First-principles data

When LaY3GePTe2 (space group Pm) is calculated with DFT (r2SCAN), the formation energy per atom is -1.7 eV per atom. We ran hybrid DFT (HSE06) on BaTiP2S8 (space group P-3) and found that its V/N is 22 Å^3/atom. When CaSc2TiO6 (space group R-3) is calculated with DFT (r2SCAN), the V/N is 13 Å^3/atom. When Ba4N2BrI (space group R-3m) is calculated with DFT (PBEsol), the formation energy per atom is -1.3 eV per atom. We ran DFT-LDA on CaPdZn6 (space group P4/mmm) and found that its V/N is 17 Å^3/atom. We ran DFT (PBEsol) on VCr2Co6Al3 (space group Immm) and found that its density of states N(E) averaged over approximately EF ± 0.4 eV is 0.780 states/eV per atom, its spin polarisation of the electronic states near the Fermi level is 78.76 %, its Voigt–Reuss–Hill shear modulus is 104.6 GPa, its polycrystalline Young's modulus (Hill) is 270.6 GPa, its largest normal-mode wavenumber at the simulation cell's Brillouin-zone center is 385.6 1/cm and its largest atomic spin magnetic moment is 1.730 μ_B. We ran DFT (PBEsol) on Mg3BN3 (space group P63/mmc) and found that its computed minimum direct band gap is 1.305 eV. When MgZn2O3 (space group Cc) is calculated with DFT (PBEsol), the static dielectric constant κ is 8. We ran rev-vdW-DF2 on Ni7Ag (space group Fm-3m) (on the lattice of Pd7Ag) and found that its spin polarisation of the electronic states near the Fermi level is -83.25 % and its largest atomic spin magnetic moment is 0.736 μ_B. When Al2InP3 (space group P6_322) is calculated with DFT (r2SCAN), the density of states N(E) averaged over approximately EF ± 0.4 eV is 0.279 states/eV per atom, the largest normal-mode wavenumber at the simulation cell's Brillouin-zone center is 348.0 1/cm and the enthalpy of mixing ΔH_mix from the P63/mmc end members AlP and InP is 90.66 meV atom⁻¹. When AgCu (space group I41/amd) is calculated with DFT (PBEsol), the ρ × λ (directional average) is 7.547 10⁻¹⁶ Ω m², the (ρλ)_ab is 7.581 10⁻¹⁶ Ω m², the ρλ figure of merit for c-axis transport is 7.482 10⁻¹⁶ Ω m² and the VRH Poisson's ratio is 0.411. When MgCuIn (space group F-43m) is calculated with DFT (PBEsol), the elastic stiffness c44 is 24.89 GPa, the direction-averaged Drude plasma frequency is 8.021 eV, the ρ × λ (directional average) is 8.683 10⁻¹⁶ Ω m², the VRH Poisson's ratio is 0.317, the polycrystalline longitudinal sound velocity is 4.203 km/s and the isotropic aggregate VS is 2.176 km/s.